Calculated properties

r2SCAN meta-GGA predicts that ordered Ga0.5Al0.5P (P-4m2, tetragonal) (at a pressure of 4.5 GPa) has a lowest optical-branch frequency at the BZ center (negative for an imaginary mode) of 123.6 cm⁻¹.
GW (G0W0 from PBE) gives In2AlGaP3As (Pmm2) a computed bandgap of 1.44 eV.
DFT (PBEsol) gives Na3BiSe4 (I-43m, cubic) a lowest optical-branch frequency at the BZ center (negative for an imaginary mode) of 32.04 cm⁻¹.
DFT (PBEsol) gives Li4NbO4 (I4/m) (+1% biaxial strain in the (001) plane) a computed bandgap of 0.00 eV.
DFT (PBEsol) predicts that Mg5Zn3S4Se4 (Cm, monoclinic) has an electron effective mass m* of 0.19 m0.
GLLB-SC predicts that Na2YAuCl6 (Fm-3m, cubic) (at a pressure of 2 GPa) has a computed direct gap Eg,dir of 4.434 eV.
RPBE predicts that HfNbN2 (P4/mmm, tetragonal) has an electronic density of states near the Fermi level (within about 0.2 eV) of 0.447 states/eV per atom and an avg. Fermi velocity vF of 8.301 10⁵ m/s.
r2SCAN+D3(BJ) predicts that ZnSnO2 (P4mm, tetragonal) has an E_form of -1.26 eV atom⁻¹.
optB88-vdW gives GeBi2Sb2Te7 (P3m1, trigonal) ((0001)-plane biaxial strain: -0.8%) an orientationally averaged effective hole mass (harmonic average) of 0.105 m0, a strain energy per atom of 0.878 meV per atom and a mean in-plane stress σ∥ (positive = tensile) of -0.516 GPa.
revPBE gives SrCaTiSnO6 (I-4, tetragonal) (remark: doubtful) an orientationally averaged effective hole mass (harmonic average) of 2.300 m0.
PET-OMat-S (machine-learned potential) gives ordered ZnS0.625Se0.375 (P3m1, trigonal) (uniaxial strain ε = +2% along [1-100]) a volume of 21.7 Å³ per atom.
WC predicts that AuGa (Pnma, orthorhombic) has an electronic density of states near the Fermi level (within about 0.2 eV) of 0.228 states/eV per atom.
HSE06 hybrid DFT predicts that SnGe2Te3 (P1, triclinic) (P1 chemical order, 50% hetero-pairs) has a computed bandgap of 0.43 eV.
DFT (PBEsol) gives Ca2AgGa (Amm2, orthorhombic) a mass density of 4.160 g cm⁻³, a mean nearest-neighbor separation of 2.899 Å, a cell parameter a of 4.523 Å, a unit-cell edge length b of 4.087 Å, a cell length c of 11.13 Å and a ⟨dNN⟩ (Ga site, 9-fold coordination) of 3.056 Å.
r2SCAN meta-GGA predicts that AgCu2In (F-43m) (at 2 GPa) has a computed bandgap of 0.00 eV.
PBE+D3(BJ) predicts that InS (P63/mmc, hexagonal) has a bulk elastic modulus of 30 GPa.